compound, system, experimental value, method, net magnetization [μ_B/atom]
hexagonal FeGe, spins ferromagnetic, "FeGe (B20, P213): saturation moment per atom 0.5 μB (bulk, field-saturated helimagnet)", WC, 0.64